Calculated properties

## Pca2_1 HfO2 (110) slab in vacuum (16 cation layers), polar axis c, bare
r²SCAN+rVV10 results
remark: not checked against measurements
mean interplanar spacing of cation planes 1 and 2 over both film surfaces, indexed from each surface inwards: 1.300 Å
mean interplanar spacing of cation planes 2 and 3 over both film surfaces, indexed from each surface inwards: 2.199 Å
mean interplanar spacing of cation planes 3 and 4 over both film surfaces, indexed from each surface inwards: 1.498 Å
mean interplanar spacing of cation planes 4 and 5 over both film surfaces, indexed from each surface inwards: 2.079 Å
mean interplanar spacing of cation planes 5 and 6 over both film surfaces, indexed from each surface inwards: 1.553 Å
mean interplanar spacing of cation planes 6 and 7 over both film surfaces, indexed from each surface inwards: 2.052 Å

## free-standing (101) slab of tetragonal (P42/nmc) ZrO2 with 5 cation layers, indexed on a 3.6 × 3.6 × 5.2 Å cell, 2×1 cell, bare
r²SCAN+rVV10 results
remark: not checked against measurements
mean interplanar spacing of cation planes 1 and 2 over both film surfaces, indexed from each surface inwards: 2.905 Å
mean interplanar spacing of cation planes 2 and 3 over both film surfaces, indexed from each surface inwards: 2.948 Å